PBE0-D3(BJ) on r²SCAN+rVV10 geometries gives the reaction Ga-O + H2 → Ga-H + H-O of one molecule with one Ga-O bond in Ga<sub>2</sub>O<sub>3</sub> glass (at one 1.92 Å bond picked as typical, with the attacked Ga bonded to 5 O, and the leaving O to 3 Ga at angles of 113° and 115° to the bond) (remark: the same calculation in r2SCAN+rVV10 missed its lab check on reaction energies; a learned potential made the glass; other bonds change too; the search is unsure in glasses with a metal; reducing the cations instead may be far more favourable) a Δ<sub>r</sub>E relative to the infinitely separated molecule and glass, negative if exoergic of 0.98 eV.

rev-vdW-DF2 predicts that the reaction CH<sub>3</sub>OH* → CH<sub>3</sub>O* + H* on Ir(211) precovered with 1.6 hfac per nm² (1.82 nm² cell, hfac: hexafluoroacetylacetonate) (remark: this method missed its lab check on clean surfaces' barriers; the clean surface's cell may differ in width) has a ΔE<sub>a</sub>,app (covered − clean), with gas-phase reference states of -0.31 eV.

PBEsol on HSE06 geometries gives the O–Ge complex (O<sub>i</sub>–Ge<sub>La</sub>) in A-type La<sub>2</sub>O<sub>3</sub> (charge 0, spin 1/2, about C1 symmetry, nucleus: O with 1 O at 2.19 Å and 5 La at 2.49 to 2.88 Å, with the most spin) (remark: this charge is never the stable one) a ¹⁷O isotropic hyperfine coupling constant of -62.2 MHz, an anisotropic ¹⁷O hyperfine coupling constant b (A∥ = a + 2b) of -71.0 MHz, a ¹⁷O NQCC of -7.18 MHz and a local spin population from Voronoi analysis of 0.480 electrons.

HSE06 on r²SCAN geometries gives an O atom (bonded to 2 In and 1 Ga; 2.99 Å from the defect) at an O vacancy holding one H (charge +1; as H on metal; the missing O was bonded to 3 In; nearest metals In at 2.0 Å, In at 2.1 Å, In at 2.3 Å, Zn at 2.8 Å and Ga at 3.3 Å) in non-crystalline In–Ga–Zn oxide with [In]:[Ga]:[Zn] = 3:1:1 (remark: such values missed their lab check; a learned potential made the glass; includes a lasting rearrangement of the glass) a ¹⁷O quadrupolar coupling constant C_Q of 4.91 MHz.